Within rev-vdW-DF2, Cl adatom on Si-precovered (15.8 per nm²), Si-terminated PtSi(011) (axes b < a < c) (periodic surface cell of 1.58 square nanometres) (remark: the surface itself rearranges; the layer rearranges into a lower form than its reference; the search may have missed a lower arrangement of the layer) is found to have a minimum adsorbate–surface Cl–Si distance of 2.08 Å.
an adsorbed Cl atom on the Si-terminated NiSi₂(111) surface precovered with 5.2 CH₃/nm² (periodic surface cell of 1.15 square nanometres) was studied in rev-vdW-DF2, where its minimum adsorbate–surface Cl–Si distance equals 2.15 Å.